DFT results

With HSE06 hybrid DFT, we obtain for lead on the gallium site in cubic gallium aluminum phosphide Ga₃AlP₄ (P4̄3m) (ordered alloy) a distance from the Pb atom to its nearest neighbour, P (charge +1) of 2.54 Å, a displacement of the Pb atom from the lattice site (charge +1) of 0.00 Å, a distance from the Pb atom to its nearest neighbour, P (charge -1) of 2.70 Å and a displacement of the Pb atom from the lattice site (charge -1) of 0.32 Å.